Computed values

Within HSEsol, an atomically thin sheet of rhombohedral Po3Bi2 (R-3m) (layer count 3) is found to have a calculated smallest direct gap of 0.372 eV.
Within DFT (r2SCAN), an atomically thin sheet of monoclinic TaHfSe2Te2 (Cm) (layer count 3) is found to have a density of states within about 0.2 eV of the Fermi level of 0.452 states/eV per atom.